RPBE//rev-vdW-DF2 run on adsorbed C2H6 on Si-terminated C54-TiSi2(111) (remark: the same calculation in rev-vdW-DF2 missed its lab check) finished: E_ads (negative if bound) = 0.11 eV, formation energy relative to CH4(g) and H2(g) = 0.93 eV
rev-vdW-DF2//r²SCAN+rVV10 run on SiMe3Cl adsorbed on bare anatase TiO2(101), coverage 0.86 × 10¹⁴ cm⁻², molecular state (remark: not checked against measurements; at best metastable, as a reacted form is lower in r2SCAN+rVV10) finished: adsorption energy E_ads (negative = exothermic) = -0.61 eV